{"compound": "hcp Mg", "space_group": "P63/mmc", "system": "-3.6% uniaxial strain along [11-20]", "method": "PBEsol", "room-temperature resistivity [μΩ cm]": 4, "observed": "unstrained Mg (P63/mmc): resistivity 4.5 μΩ cm (298 K, 99.8% Mg)"}
{"compound": "hexagonal ScTa₂Zn₆", "space_group": "P6/mmm", "method": "PBEsol", "remark": "doubtful: differences from other cells or methods may come from unequal k-meshes, smearings or other settings", "room-temperature resistivity [μΩ cm]": 58}